According to RPBE//r2SCAN+rVV10, the etch step (*Ge)GeH2F + HCl(g) → *GeH + GeH2ClF(g) (HCl breaking the last Ge-Ge back bond) on Ge(111) surface with each topmost Ge atom bonded to one H atom (A_cell = 1.25 nm²) (remark: not checked against measurements) has an adsorption energy before reaction (negative if bound) of -0.06 eV, a reaction energy (from the separated reactants to the separated products) of -0.34 eV, a reaction energy (from the separated reactants to the adsorbed products, before desorption) of -0.19 eV and a desorption energy of the gaseous product of -0.15 eV.
According to r2SCAN+rVV10, the reaction CoCp(CO)2 → Co(C5H5)(CO)* + CO (neutral ligand's displacement) on hydroxylated monoclinic HfO2(-111) with 2.3 terminal and 2.3 bridging OH/nm² (in-plane supercell area 1.31 nm²) (remark: not checked against measurements) has an adsorption energy before reaction (negative if bound) of -1.06 eV, a reaction energy (from the separated reactants to the separated products) of 0.71 eV, a reaction energy (from the separated reactants to the separated products, at the best site found) of 0.49 eV, a reaction energy (from the separated reactants to the adsorbed products, before desorption) of 0.04 eV and a desorption energy of the gaseous product of 0.67 eV.